HSE06 predicts that InGaO₃ II has a theoretical VBM–CBM gap of 3.28 eV. When InGaO3 (β-Ga2O3 type, C2/m) is measured, the band gap is 3.3 eV (approximate).
r²SCAN gives hexagonal intermetallic VCo₇ (P6̄m2, #187) a theoretical VBM–CBM gap of 0.00 eV.
HSE06 predicts that monoclinic lithium neptunium fluoride (LiNpF₄) (C2/c, #15) has a theoretical VBM–CBM gap of 4.03 eV.
HSE06 gives C8H10FN3O5 (P21) a theoretical VBM–CBM gap of 4.56 eV.
r²SCAN predicts that tetragonal intermetallic CrPd₁₄In (P4/mmm, #123) has a theoretical VBM–CBM gap of 0.00 eV.
HSE06 gives rhombohedral cesium bismuth copper fluoride (Cs₂BiCu₃F₁₂) (R3̄m, #166) a theoretical VBM–CBM gap of 0.00 eV.
r2SCAN+rVV10 predicts that monoclinic Ag₂AuAsTe₄ (P2/m, #10) has a theoretical VBM–CBM gap of 0.00 eV.
HSE06 predicts that monoclinic lithium silver iron bromide (LiAgFeBr₅) (C2/c, #15) has a theoretical VBM–CBM gap of 2.51 eV.
HSE06 predicts that triclinic C₁₂H₁₆N₆O₁₀ (P1̄, #2) has a theoretical VBM–CBM gap of 4.05 eV.
HSE06 predicts that orthorhombic BPSe₄ (I222, #23) has a theoretical VBM–CBM gap of 1.81 eV.
HSE06 predicts that InBO2 (P41) has a theoretical VBM–CBM gap of 2.02 eV.
HSE06 predicts that monoclinic yttrium tin fluoride (Y₂SnF₈) (C2/m, #12) has a theoretical VBM–CBM gap of 5.15 eV.
HSE06 predicts that tetragonal Cs₃GeCl₇ (P4/mbm, #127) has a theoretical VBM–CBM gap of 3.50 eV.
GW (G0W0@HSE06) gives rhombohedral HgInPSe (R3m, #160) a theoretical VBM–CBM gap of 0.84 eV.
HSE06 gives ThOBr (R-3m) a theoretical VBM–CBM gap of 1.41 eV.
HSE06 gives rhombohedral TlBiTeSe (R3m, #160) a theoretical VBM–CBM gap of 0.65 eV.
HSE06 gives rhombohedral magnesium palladium fluoride (MgPdF₆) (R3̄, #148) a theoretical VBM–CBM gap of 4.22 eV.
HSE06 gives FrCr(CO3)2 (R-3) a theoretical VBM–CBM gap of 4.65 eV.
r2SCAN+rVV10 predicts that Rb2Na2P2Se6 (C2/m) has a theoretical VBM–CBM gap of 2.36 eV.
HSE06 gives rhombohedral silver mercury iodide (AgHg₂I) (R3m, #160) a theoretical VBM–CBM gap of 0.59 eV.
HSE06 gives C10H7BrN2 (P21/c) a theoretical VBM–CBM gap of 4.02 eV.
r²SCAN gives Mg3NpZr2N6 (C2/m) a theoretical VBM–CBM gap of 0.36 eV.
HSE06 predicts that rhombohedral europium vanadium fluoride (EuVF₆) (R3̄, #148) has a theoretical VBM–CBM gap of 1.03 eV.
HSE06 gives Sr2Si5N8 (Pmn21) a theoretical VBM–CBM gap of 4.46 eV. In the lab, it shows an optical gap of 4.4 eV (approximate, reflection spectrum).
r2SCAN+U predicts that rhombohedral LiMn₃(HSeO₃)₆(SeO₃)₂ (R3̄, #148) has a theoretical VBM–CBM gap of 1.77 eV.
r2SCAN+rVV10 gives triclinic CsAs₂S₄ (P1̄, #2) a theoretical VBM–CBM gap of 1.93 eV.
r2SCAN+rVV10 gives RbLiPuS3 (Cmcm) a theoretical VBM–CBM gap of 0.52 eV.
HSE06 gives CsRb2ZnF6 (P21/c) a theoretical VBM–CBM gap of 0.79 eV.
HSE06 predicts that orthorhombic lithium barium silicide (LiBa₂Si₃) (Fddd, #70) has a theoretical VBM–CBM gap of 0.34 eV.
r²SCAN gives trigonal intermetallic Sc₂AgGa₃ (P3m1, #156) a theoretical VBM–CBM gap of 0.00 eV.
HSE06 gives K4Pa3NbO12 (Im-3m) a theoretical VBM–CBM gap of 4.79 eV.
HSE06 gives orthorhombic gadolinium molybdenum oxide (Gd₄Mo₄O₁₁) (Pbam, #55) a theoretical VBM–CBM gap of 1.16 eV.